Computed values

[PBE] Al1 In1 Sb2 (R-3m) (remark: doubtful: it includes the strain energy of another functional's geometry): formation enthalpy = 0.03 eV/atom
[MACE-MPA-0 (machine-learned potential)] Ga4AlSb5 (I-4): formation enthalpy = -0.17 eV/atom
[LDA] IrCoGe2 (P21) (remark: doubtful: it includes the strain energy of another functional's geometry): formation enthalpy = -0.23 eV/atom
[PBE] Al1 Ga1 N2 (P3m1), P3m1 order with 33% unlike pairs (remark: doubtful: it includes the strain energy of another functional's geometry): formation enthalpy = -0.95 eV/atom
[LDA] Ag1 Al2 Ti1 (P4/mmm): formation enthalpy = -0.35 eV/atom
[MACE-MPA-0 (machine-learned potential)] MgMn5Ir2 (Amm2): formation enthalpy = -0.05 eV/atom
[PBE] Mo1 Re1 S2 Se2 (P-6m2) (remark: doubtful: it includes the strain energy of another functional's geometry): formation enthalpy = -0.47 eV/atom
[PBE+D3(BJ)] WMoS2Se2 (Pm): formation enthalpy = -0.79 eV/atom
[MACE-MPA-0 (machine-learned potential)] Co1 Fe1 Ni5 Pd1 (P4/mmm): formation enthalpy = -0.01 eV/atom
[PBE] Nd3 Ni6 Si2 (Im-3m): formation enthalpy = -0.54 eV/atom
[PET-MAD-S 1.6 (machine-learned potential)] Ba2 F12 Ta1 Y1 (C222): formation enthalpy = -4.08 eV/atom
[PBEsol] MgZn4O5 (I-4m2): formation enthalpy = -1.70 eV/atom